{"formula": "rearranged clean β-Ga2O3(010) following O → 2 Cl substitution at 0.7 sites/nm²", "case": "reaction O(surface) + 2 HCl(g) → 2 Cl(surface) + H2O(g), in-plane supercell area: 1.37 nm2", "xc": "rev-vdW-DF2//r²SCAN+rVV10", "remark": "not checked against measurements; a rebuilt layer, which a real surface needn't reach", "coverage-averaged reaction energy, 0 → this coverage [eV]": -2.58}
{"formula": "hydroxylated m-HfO2(-111) [2.3 terminal + 2.3 bridging OH nm⁻², 0.8 OH nm⁻² → Cl]", "case": "reaction OH(surface) + 1/2 Cl2(g) → Cl(surface) + 1/2 O2(g) + 1/2 H2(g), in-plane supercell area: 1.31 nm2", "xc": "RPBE//r²SCAN+rVV10", "remark": "not checked against measurements", "coverage-averaged reaction energy, 0 → this coverage [eV]": 1.21}
{"formula": "rearranged clean β-Si3N4(0001) following N → 3 F substitution at 5.3 sites/nm²", "case": "reaction N(surface) + 3/2 F2(g) → 3 F(surface) + 1/2 N2(g), in-plane supercell area: 1.50 nm2", "xc": "rev-vdW-DF2//r²SCAN+rVV10", "remark": "not checked against measurements; a rebuilt layer, which a real surface needn't reach; its edge-sharing tetrahedra may be unusually reactive", "coverage-averaged reaction energy, 0 → this coverage [eV]": -12.53}
{"formula": "initially clean w-ZnO(10-10) with 6.0 nm⁻² O exchanged for S", "case": "reaction O(surface) + 1/2 S2(g) → S(surface) + 1/2 O2(g), in-plane supercell area: 1.34 nm2", "xc": "rev-vdW-DF2//r²SCAN+rVV10", "remark": "not checked against measurements", "coverage-averaged reaction energy, 0 → this coverage [eV]": 0.75}
{"formula": "Si0.5Ge0.5(100)-(2×1):Cl surface (one Cl on each dimer atom) with 19.6 O per nm² then adsorbed", "case": "reaction O(g) → O(surface), in-plane supercell area: 1.23 nm2", "xc": "RPBE//r²SCAN+rVV10", "remark": "r2SCAN+rVV10 missed its lab check on metals; a rebuilt layer, which a real surface needn't reach; one random arrangement of the alloy", "coverage-averaged reaction energy, 0 → this coverage [eV]": -6.21}
{"formula": "restructured surface of fluorine-containing amorphous SiO2 following uptake of 4.1 HF per nm²", "case": "reaction HF(g) → HF(surface, split or whole), in-plane supercell area: 1.45 nm2", "xc": "r²SCAN+rVV10", "remark": "not checked against measurements; a rebuilt layer, which a real surface needn't reach; one patch of a glass that a learned potential made", "coverage-averaged reaction energy, 0 → this coverage [eV]": -0.75, "incremental reaction energy, averaged from 2.8 per nm² up to this coverage [eV]": -0.66}
{"formula": "GaN(0001), with OH on three in four of the top Ga atoms and H2O on the rest, after replacing 5.7 OH per nm² by F", "case": "reaction OH(surface) + HF(g) → F(surface) + H2O(g), 1.05 nm² cell", "xc": "r²SCAN+rVV10", "remark": "not checked against measurements; the polar slab has an unscreened field; the starting surface has a lower form", "coverage-averaged reaction energy, 0 → this coverage [eV]": -0.27, "incremental reaction energy, averaged from 2.9 per nm² up to this coverage [eV]": -0.22}
{"formula": "Si(100)(2×1)-H (one H atop each dimer atom) with 5.1 F per nm² substituted for H", "case": "reaction H(surface) + HF(g) → F(surface) + H2(g), in-plane supercell area: 1.18 nm2", "xc": "r²SCAN+rVV10", "remark": "this method missed its lab check on metals", "coverage-averaged reaction energy, 0 → this coverage [eV]": -0.99, "incremental reaction energy, averaged from 3.4 per nm² up to this coverage [eV]": -0.96}